* chromium hafnium vanadium oxide CrHfVO$_6$ (space group P4$_2$nm, #102): r2SCAN+U valence band effective density of states N$_v$ at 300 K 2.3e+20 cm⁻³, spacing between the uppermost valence band and the next one of like spin 0.00 eV, splitting between the highest spin-up and highest spin-down valence states 0.54 eV
* BaSr2MnBr8 (space group P2/m): r2SCAN+U+rVV10 valence band effective density of states N$_v$ at 300 K 1.1e+20 cm⁻³, spacing between the uppermost valence band and the next one of like spin 0.06 eV, splitting between the highest spin-up and highest spin-down valence states 0.22 eV
* potassium americium niobium oxide KAmNb$_4$O$_{12}$ (space group Amm2, #38): r²SCAN valence band effective density of states N$_v$ at 300 K 3e+20 cm⁻³, spacing between the uppermost valence band and the next one of like spin 0.06 eV, splitting between the highest spin-up and highest spin-down valence states 1.13 eV
* BaMnF5 (space group P212121): r2SCAN+U valence band effective density of states N$_v$ at 300 K 1.2e+20 cm⁻³, spacing between the uppermost valence band and the next one of like spin 0.00 eV, splitting between the highest spin-up and highest spin-down valence states 2.38 eV
* Cs$_2$FeCrC$_6$N$_6$ (space group Fm$\bar{3}$m, #225): r²SCAN valence band effective density of states N$_v$ at 300 K 1.7e+20 cm⁻³, spacing between the uppermost valence band and the next one of like spin 2.63 eV, splitting between the highest spin-up and highest spin-down valence states 1.22 eV
* Ba2EuAlO5 (space group P21): r²SCAN valence band effective density of states N$_v$ at 300 K 1.1e+20 cm⁻³, spacing between the uppermost valence band and the next one of like spin 0.37 eV, splitting between the highest spin-up and highest spin-down valence states 1.26 eV
* radium plutonium bromide RaPuBr$_6$ (space group R$\bar{3}$, #148): r2SCAN+rVV10 valence band effective density of states N$_v$ at 300 K 4e+20 cm⁻³, spacing between the uppermost valence band and the next one of like spin 0.08 eV, splitting between the highest spin-up and highest spin-down valence states 0.29 eV
* rubidium sodium uranium bromide RbNaUBr$_6$ (space group P$\bar{3}$1c, #163): r2SCAN+U valence band effective density of states N$_v$ at 300 K 1.2e+21 cm⁻³, spacing between the uppermost valence band and the next one of like spin 0.00 eV, splitting between the highest spin-up and highest spin-down valence states 0.87 eV